Calculated properties

When ordered BeSe0.5Te0.5 in I-42d is calculated with DFT-HSE06, the computed largest energy gap near the Fermi level is 2.966 eV and the computed E_LUMO − E_HOMO is 2.966 eV. When the Al2SbBi (110) surface in I-42d (4.4 Å film) is calculated with sX-LDA, the computed band gap is 1.54 eV. When substitutional manganese on the palladium site (Mn_Pd) (4-fold site) in Pd6Ge2S in P-62m (16.7% Mn) is calculated with DFT-PBEsol, the DOS within ~0.4 eV of E_F is 0.382 states/eV per atom, the spin polarization around the Fermi energy is -18.22 %, the M_tot per cell is 1.776 μB and the largest on-site spin moment is 2.005 μB. We ran DFT-PBEsol on Ti3W4 in R-3m and found that its elastic tensor component C33 is 312.9 GPa, its elastic tensor component C44 is 83.32 GPa, its Hill-averaged Poisson ratio is 0.335, its polycrystalline longitudinal elastic wave velocity v_l is 4.987 km s⁻¹, its S-wave velocity of the polycrystalline material is 2.487 km s⁻¹ and its Debye temperature Θ_D from the average sound velocity is 331.9 K. When scandium(III) sulfide in Fddd is calculated with DFT-PBEsol, the ΔE_f is -1.99 eV atom⁻¹. When Sc2S3 (Fddd) is measured, the formation enthalpy is -1171.5 kJ/mol (298 K). When the (110) face of TaMoO4 (tantalum molybdenum oxide) in I41md (4.9 Å film) is calculated with MS0, the electron work function is 5.43 eV. When substitutional oxygen on the nitrogen site (O_N) (next to 2 W and 3 Zr) in ZrWN2 (zirconium tungsten nitride) in P-6m2 (1 in 16) is calculated with HISS, the DOS within ~0.4 eV of E_F is 0.285 states/eV per atom. When La2MoSTe4 in Pm is calculated with HSE06+D3(BJ), the DOS within ~0.4 eV of E_F is 0.415 states/eV per atom. When substitutional arsenic on the phosphorus site (As_P) (site 2 of 2) in P2WO8 in C2/m (1 in 8) is calculated with r²SCAN+rVV10, the lattice parameter along the a axis is 15.51 Å, the unit cell dimension b is 5.162 Å, the c lattice constant is 6.934 Å, the avg. dopant–NN distance (4 neighbors) is 1.664 Å and the relative change in volume per atom is 1.513 %. When a neutral Se vacancy in a sheet of InSbSeTe2 (35-atom cell, from the pure elements) is calculated with DFT-r2SCAN (remark: doubtful), the formation energy E_f is 1.73 eV. When the (101) face of Zr2Co2Cu intermetallic in P4/mbm (12.2 Å film) is calculated with DFT-r2SCAN, the surface energy γ is 1.86 J/m2. When the (110) face of Pt5Ni4Cu intermetallic in P4/mmm (7.6 Å film) is calculated with DFT-HSE06 (remark: doubtful: it includes the strain energy of another functional's geometry), the surface energy γ is 1.80 J/m2. We ran DFT-HSE06 on the (110) face of YScCu2 intermetallic in P4/mmm (7.0 Å film) (remark: doubtful: it includes the strain energy of another functional's geometry) and found that its surface energy γ is 1.22 J/m2. When S substituting for F in SrPdF6 in R-3m (1 in 24) is calculated with DFT-HSE06, the computed largest energy gap near the Fermi level is 2.501 eV, the computed E_LUMO − E_HOMO is 2.501 eV, the M_tot per cell is 1 μB and the largest on-site spin moment is 0.632 μB. We ran MACE-MPA-0 (machine-learned potential) on substitutional iron on the manganese site (Fe_Mn) in YMnGe (yttrium manganese germanide) in Pnma (1 in 8) and found that its energy of substitution is 0.03 eV. When ordered MgIn0.8Ga0.2 in P4/mmm is calculated with TASK, the DOS within ~0.4 eV of E_F is 0.309 states/eV per atom. We ran mBEEF on a neutral aluminum vacancy (V_Al) (next to 3 N) in Al5N4As in Cm (30-atom cell, from the pure elements) (remark: doubtful: it includes the strain energy of another functional's geometry) and found that its formation energy E_f is 4.78 eV. When substitutional manganese on the iron site (Mn_Fe) in FeRh3Al2 intermetallic in P4/mmm (1 in 4) is calculated with DFT-r2SCAN, the energy of substitution is -0.73 eV. We ran r²SCAN+SOC on substitutional hafnium on the tantalum site (Hf_Ta) in ordered Ta0.5Nb0.5W3 in P4/mmm (1 in 4) and found that its energy of substitution is 0.57 eV. When NpNaCO5 in Pmn21 is calculated with DFT-PBEsol, the largest on-site spin moment is 1.514 μB. When CoNi2 intermetallic in P-3m1 is calculated with rVV10, the DOS within ~0.2 eV of E_F is 1.184 states/eV per atom, the Fermi-surface average of v_F is 3.082 10⁵ m/s, the spin polarization around the Fermi energy is -73.35 % and the largest on-site spin moment is 1.648 μB. We ran DFT-r2SCAN on the (11-20) face of ZrNb3C3 (zirconium niobium carbide) in R3m (6.3 Å film) and found that its average nearest-neighbor distance is 2.089 Å, its slab thickness between the outermost nuclei is 5.098 Å and its minimum interatomic distance is 1.998 Å. When substitutional lead on the indium site (Pb_In) (site 3 of 3) in ordered In0.5Al0.5P in Pm (1 in 6) is calculated with DFT-HSE06 (remark: doubtful), the M_tot per cell is 0.000 μB and the largest on-site spin moment is 0.000 μB. When a sheet of Hf2ZrSnS8 in C2/m (1 layer) is calculated with rVV10, the ΔE_f is -1.29 eV atom⁻¹. We ran EAM (force field) on Co3PdNi6 intermetallic in P21/m (remark: without LO-TO splitting) and found that its ω_max(Γ) is 305 cm-1. We ran DFT-PBEsol on a (001)-oriented film of Y2Sb (yttrium antimonide) (about 8 Å thick, with Sc for the outermost Y) and found that its DOS within ~0.2 eV of E_F is 1.017 states/eV per atom. When ordered Hg0.5Mg0.25Zn0.25Se in I-4 is calculated with PET-OMat-S (machine-learned potential), the Hill-averaged shear modulus G_H is 17.39 GPa, the Hill-averaged Young's modulus is 46.21 GPa, the maximum zone-centre phonon frequency ω_max of the modelled cell is 272.9 cm-1, the energy of mixing ΔE_mix (reference states: HgZnSe2 and HgMgSe2, both in space group I-42d) is 2.174 meV/atom, the Hill-averaged Poisson ratio is 0.329 and the polycrystalline longitudinal elastic wave velocity v_l is 3.367 km s⁻¹. When a neutral cesium vacancy (V_Cs) in CsRhSe2 (cesium rhodium selenide) in P-3m1 (36-atom cell) is calculated with DFT-HSE06, the computed largest energy gap near the Fermi level is 1.757 eV, the computed E_LUMO − E_HOMO is 0.000 eV and the largest on-site spin moment is 0.044 μB. When a (100)-oriented film of SrMgPd intermetallic (about 8 Å thick, with Au for the outermost Pd) is calculated with DFT-r2SCAN (remark: doubtful), the DOS within ~0.2 eV of E_F is 0.507 states/eV per atom. We ran PBEsol+DMFT on F substituting for O in Ti3SiO in Cmcm (1 in 6) and found that its largest paramagnetic-state d-shell local moment at long times is 0.142 μB and its max. d-shell μ_inst is 1.629 μB. We ran PET-OMat-S (machine-learned potential) on Rh3CoGa4 intermetallic in P4/mmm and found that its elastic tensor component C44 is 70.57 GPa, its Hill-averaged Poisson ratio is 0.341, its polycrystalline longitudinal elastic wave velocity v_l is 5.052 km s⁻¹, its S-wave velocity of the polycrystalline material is 2.480 km s⁻¹ and its Debye temperature Θ_D from the average sound velocity is 348.0 K. We ran DFT-PBEsol on CoNi2Pt2Pd in I-4m2 and found that its atomic volume is 12.8 Å³/atom.